According to mBEEF, the point defect Zr_Hf in Hf2TaRu (space group P4/mmm) (substituted fraction x = 1/16) (remark: doubtful: it includes the strain energy of another functional's geometry) has a substitutional energy of 0.2 eV.

According to PET-OMAD-S+D3(BJ) (machine-learned potential), the point defect Ge_P (next to 1 Ga and 3 In) in In4GaP2As3 (space group P1) (substituted fraction x = 1/6) has a substitutional energy of 1.1 eV.

At the r2SCAN+rVV10 level, the point defect I_Se in MgAl2Se4 (space group I-4) (substituted fraction x = 1/20) (remark: doubtful: it includes the strain energy of another functional's geometry) shows a substitutional energy of 2.6 eV.

At the PBEsol level, the point defect Zn_Si in Si-III (substituted fraction x = 1/64) shows a substitutional energy of 0.7 eV.

At the r2SCAN level, Bi substituting for Si (site 2 of 2) in Co6Hf2ZrSi6 (space group Fmmm) (1 in 18) (remark: doubtful: two programs disagree under PBEsol) shows a substitutional energy of 4.3 eV.

According to LDA, the point defect Se_S (site 4 of 4) in TaS4 (space group C2/c) (substituted fraction x = 1/32) (remark: doubtful: it includes the strain energy of another functional's geometry) has a substitutional energy of 0.7 eV.

According to HSE06, the point defect Co_Ir in Sc6IrTe2 (space group P31m) (substituted fraction x = 1/6) (remark: doubtful: it includes the strain energy of another functional's geometry) has a substitutional energy of 2.4 eV.

According to HSE06, the point defect Pb_Al (site 2 of 2) in ZnAl2Te4 (space group I-4) (substituted fraction x = 1/10) has a substitutional energy of 1.7 eV.

At the rVV10 level, Bi substituting for Te (10-fold site) in La2STe2 (space group Cmc21) (1 in 12) (remark: doubtful: it includes the strain energy of another functional's geometry) shows a substitutional energy of 2.2 eV.

According to optB88-vdW, the point defect Zn_Al in Zr3CuAl3Si2 (space group P31m) (substituted fraction x = 1/9) (remark: doubtful: it includes the strain energy of another functional's geometry) has a substitutional energy of 0.4 eV.

According to MACE-MPA-0 (machine-learned potential), the point defect Ta_Sc (14-fold site) in Mg5Sc3 (space group Cmmm) (substituted fraction x = 1/12) has a substitutional energy of 1.6 eV.

According to HSE06, the point defect Se_Te in CuAlSTe (space group Cc) (substituted fraction x = 1/10) (remark: doubtful: it includes the strain energy of another functional's geometry) has a substitutional energy of -0.6 eV.

According to PET-OMat-S (machine-learned potential), the point defect Zn_Al (12-fold site) in G-phase Ti6Ni7Al16 (substituted fraction x = 1/16) has a substitutional energy of 0.5 eV.

According to r2SCAN, Hf substituting for Ta in Mn2Ta2O7 (space group C2/m) (1 in 6) (remark: not the ground state; doubtful) has a substitutional energy of -0.5 eV.

At the PET-OMat-S (machine-learned potential) level, Al substituting for Zn (next to 4 Ca and 4 Sr) in SrCa3Zn2 (space group P4mm) (1 in 8) shows a substitutional energy of 0.1 eV.

At the HSE06 level, Ni substituting for Al (5-fold site) in La2Ag2Al3 (space group C2/m) (1 in 12) shows a substitutional energy of 0.5 eV.

At the HSE06 level, the point defect Ge_Te (3-fold site) in SnSb2Te4 (space group R-3m) (substituted fraction x = 1/16) (remark: doubtful: it includes the strain energy of another functional's geometry) shows a substitutional energy of 1.3 eV.

According to WC, the point defect Zn_Bi in tetragonal scheelite BiVO4 (substituted fraction x = 1/4) (remark: doubtful: it includes the strain energy of another functional's geometry) has a substitutional energy of 2.4 eV.

According to PBEsol, the point defect La_Y (5-fold site) in Y5Co2Si (space group Fmmm) (substituted fraction x = 1/20) has a substitutional energy of 0.2 eV.

At the PBEsol level, the point defect Mn_Fe in KLaFe2O6 (space group P4/mmm) (substituted fraction x = 1/8) shows a substitutional energy of -1.1 eV.

At the r2SCAN level, the point defect Ru_Cd in stannite Cu2CdGeSe4 (substituted fraction x = 1/4) shows a substitutional energy of 2.4 eV.

According to SevenNet-l3i5 (machine-learned potential), S substituting for P in Ga4PAsSb2 (space group I-4) (1 in 4) has a substitutional energy of 0.1 eV.

At the PBEsol level, I substituting for Te (site 1 of 3) in Ba2AlTe4 (space group P21/m) (1 in 16) (remark: doubtful) shows a substitutional energy of -0.3 eV.

At the HSE06 level, the point defect Ge_O (4-fold site) in Ca2Ga2O5 (space group Ima2) (substituted fraction x = 1/20) shows a substitutional energy of 8.9 eV.